Crystal  System  Functional  Remark  Formation energy at the electrode's Fermi level (against O2 molecules) [eV]
interstitial O in a stack of amorphous HfO2 between TiN(001) electrodes with 5.2 more O per nm²  2.3 Å inside the electrode from interface 1, 8.6×10¹³ per cm²  LAK  one site in one model; the defect moves or rebonds away from this site; not checked against measurements  0.62